Simulation summary

Calculations on NaBaTiBiO6 (F-43m) (at 12 GPa) with r2SCAN0 yield a theoretical band gap of 3.86 eV.
In experiments on SnSe (Pnma), the formation enthalpy is -88.6 kJ/mol. Calculations on rock-salt SnSe with PBE yield an energy of formation of -0.50 eV/atom.
Calculations on Pb₃ZrTi₂O₉ (Pmm2) with PBEsol yield a longest distance from Pb to its first shell of neighbours of 2.892 Å.
Calculations on KAlTi₂O₆ (P4/mmm) with PBE yield a mean electron mass of 0.41 m_e.
Calculations on TiPtS₂Se₂ (P2/m) with MACE-MPA-0+D3(BJ) (machine-learned potential) yield a bulk modulus of 36 GPa.
With PBE, we obtain for W₂TeS₆O₃ (Cmmm) a density of states within about 0.4 eV of the Fermi level of 0.512 states/eV per atom.
Calculations on YCu (Pm-3m) with PBE yield a volume of 21.0 Å³/atom.
Calculations on ordered W₀.₇₅Mo₀.₂₅S₂ (Imm2) (ε_biax = +2.25% in the (010) plane) with PBE+D3(BJ) yield a hole mass (harmonic mean over directions) of 0.599 m_e, an energy relative to the unstrained cell of 15.23 meV/atom and a mean in-plane stress, positive in tension of 6.170 GPa.
With PBE, we obtain for GeSi₁₃ (Cm) (under biaxial strain of -4.5% in the (001) plane, other dimensions fixed) (remark: doubtful: the gap is so narrow that the bands may be crossed or inverted) a theoretical band gap of 0.10 eV.
Calculations on cubic SrTiO₃ (ε_biax = +0.8% in the (110) plane) with rigid-ion Morse (force field) yield an energy relative to the unstrained cell of 1.675 meV/atom and a mean in-plane stress, positive in tension of 2.746 GPa.
Calculations on Ca₂Y₂CAs₂ (P-6m2) with PBEsol yield a volume of 25.1 Å³/atom.
Calculations on W₂MoS₉ (Cmmm) (P = 2 GPa) with LDA yield a density of states within about 0.4 eV of the Fermi level of 0.623 states/eV per atom.